W(110) (clean surface), Si atom (bonded to H, and to 3 W of the surface) of intact adsorbed SiH4, coverage = 0.88/nm2; PBEsol ΔSCF on r2SCAN+rVV10 geometries (remark: not checked against measurements; partly dissociated, with a bond stretched by over 18%; at best metastable, as a reacted form is lower); XPS chemical shift of Si 2p3/2 vs. Si bonded to 4 H in SiH4(g) (adsorbate-free surface work function added) -1.96 eV
cyclo[CCCCHCHCH]* → CCHCHCHCC* on Rh(100); optB88-vdW//rev-vdW-DF2 (remark: the same calculation in rev-vdW-DF2 missed its lab check); forward barrier Ea,fwd, referenced to the adsorbed reactant 0.81 eV
B-Nb2O5, niobium-site rhenium; r2SCAN (remark: the spin is unsure; this charge state isn't settled); Re site-projected magnetic moment inside the PAW augmentation sphere, defect charge +1 0.69 μ_B; Re site-projected magnetic moment inside the PAW augmentation sphere, defect charge 0 1.37 μ_B; Re site-projected magnetic moment inside the PAW augmentation sphere, defect charge -1 2.09 μ_B; Re site-projected magnetic moment inside the PAW augmentation sphere, defect charge -3 0.98 μ_B
RhAl (Pm-3m), Y on Al's site; PBEsol on r2SCAN geometries (remark: not checked against measurements); heat of solution of yttrium (references: bulk Y and bulk Al) 1.51 eV
a single Sn adatom at a B step (with a triangular microfacet) of Zn(0001); transition-state theory on PBEsol with r2SCAN+rVV10's prefactor (remark: the same calculation in r2SCAN+rVV10 missed its lab check on barriers); hopping rate per path for step descent at 25 °C 0.24 s⁻¹; hopping rate per path for step descent at 100 °C 98 s⁻¹; hopping rate per path for step descent at 250 °C 94000 s⁻¹; hopping rate per path for step descent at 400 °C 4.2e+06 s⁻¹
AlSb (F-43m) at a substitutional O doping level of 5.4×10²⁰ cm⁻³ (Sb-site dopant fraction x = 3.12%), periodic neutral doping, host r2SCAN-rVV10 lattice, site symmetry 3m, without spin-orbit coupling; LAK on r2SCAN geometries (remark: not checked against measurements); majority-spin VB edge shift (doped − undoped), lowest split level -0.121 eV; spectral weight carried by the lowest level split from the top of the valence band, for majority spin 16 %; shift of the second-lowest majority-spin VBM-derived level upon doping -0.043 eV; majority-spin spectral weight carried by the second-lowest level arising from the splitting of the valence band maximum (VBM) 58 %; energy shift on doping of the third-lowest valence-band-edge state, majority spin 0.114 eV; third-lowest split VB-edge level spectral weight, majority spin 14 %
Sn at the coincidence interface of Ru(0001) with two sheets of graphene, 1 solute per 0.82 nm², 13:16 surface-cell coincidence, twist 13.9°, graphene strain -1% and -1%; RPBE+D4 (remark: the same calculation in r2SCAN missed its lab check; an idealized interface, with no sites tried inside the graphene; its dispersion energy is unsure; its electronic state is unsure); change in Griffith work of interfacial separation per solute atom (Rice-Wang, negative if embrittling), solute on the ruthenium fracture surface -0.55 eV
amorphous indium gallium zinc oxide with an atomic ratio of In:Ga:Zn = 2:1:3, In atom (bonded to 5 O at 2.10 to 2.18 Å), pristine, quenched model 3; HSE06 on r2SCAN geometries (remark: such values missed their lab check, which had only other elements; a learned potential made the glass); quadrupole coupling constant C_Q of ¹¹⁵In 216 MHz
interstitial O near the interface of amorphous HfO2 on amorphous In2O3, 1.4 Å into the amorphous In2O3 from interface 1, bonded to 2 In + 1 O at charge +2, bonded to 4 In at charge -2; HSE06 (remark: one site in one model; a metastable level; the glass itself may hold the carrier; not converged with the cell's size; this method missed its lab check); vertical CTL (-1 → -2) referenced to the VBM of a-In2O3 2.45 eV; lattice relaxation energy following the vertical -1 → -2 transition 1.31 eV; vertical CTL (-2 → -1) referenced to the VBM of a-In2O3 0.18 eV; lattice relaxation energy following the vertical -2 → -1 transition 0.97 eV; mass-weighted atomic displacement on charge capture or emission, ΔQ (-1/-2) 4.6 amu^½ Å
otherwise uncovered (110) surface of InP, reaction AsH2C(CH3)3(g) + CH3* → AsHC(CH3)3* + CH4(g) (exchange with a surface group; the molecule's H atom bonds to the surface group's C atom, and the rest of the molecule stays on the surface) at a surface In atom, with an H-terminated P neighbour, 1.47 nm² supercell; HSE06-D3(BJ)//r2SCAN+rVV10 (remark: not checked against measurements); Ea from the adsorbed state 1.12 eV; transition-state energy relative to the separated reactants -0.20 eV; reverse activation energy from the adsorbed products 1.36 eV
amorphous indium gallium zinc oxide with an atomic ratio of In:Ga:Zn = 2:3:1, O atom (neighbours Ga at 1.81 Å (which has 4 O), In at 2.14 Å (5 O), In at 2.17 Å (4 O); 3.38 Å from the defect) at an O vacancy (charge 0; the missing O was bonded to 3 In; nearest metals In at 1.8 Å, In at 2.0 Å, In at 2.5 Å, Zn at 3.4 Å and Ga at 3.5 Å); r2SCAN with half a core hole (remark: such values missed their lab check; a learned potential made the glass); O K-edge absorption onset shift relative to the same atom without the defect -0.46 eV; O K-edge XAS centroid shift vs. the same atom in the defect-free structure 0.41 eV
H:Si0.5Ge0.5(100)-(2×1) with both atoms of every dimer singly H-terminated, C atom (in C2H5Zn; bonded to 2 H, C and Zn) of the adsorbed product of the step Si-H* + ZnEt2 → Si-ZnEt* + C2H6, coverage = 0.82/nm2; PBEsol ΔSCF on r2SCAN+rVV10 geometries (remark: not checked against measurements; one random arrangement of the alloy; the product may have lower forms); core-level C 1s binding-energy shift relative to C bonded to 2 H, C and Zn in gaseous ZnEt2 -1.11 eV